Computed values

Compound & System & Method & Remark & Molecular adsorption energy (negative if bound) [eV] \\
\hline
a-SiO$_2$ with an OH site density of 4.1 sites/nm² & tetrakis(dimethylamido)molybdenum adsorbed on a full inhibitor layer of (dimethylamino)trimethylsilane (bound by SiMe3(NMe2) + H* → SiC3H9* + C2H7N; 2.8 per nm²), less one molecule per cell,, slab cell with a surface area of 1.45 nm² & HSE06-D3(BJ)//r²SCAN+rVV10 & not checked against measurements; one patch of a glass that a learned potential made; the slab has a lower form & -0.76 \\
clean W(110) surface & (diisopropylamino)silane adsorbed on a full inhibitor layer of aniline (bound by aniline → C6H6N* + ½ H2; 2.0 per nm²), less one molecule per cell,, slab cell with a surface area of 1.48 nm² & rev-vdW-DF2//r²SCAN+rVV10 & not checked against measurements & -3.23 \\
amorphous Si$_3$N$_4$ with surface densities of 4.3 NH$_2$ and 4.3 NH per nm² & dimethylbis(methylcyclopentadienyl)hafnium adsorbed, slab cell with a surface area of 2.33 nm² & rev-vdW-DF2//r²SCAN+rVV10 & not checked against measurements; one patch of a glass that a learned potential made; the slab has a lower form & -0.75 \\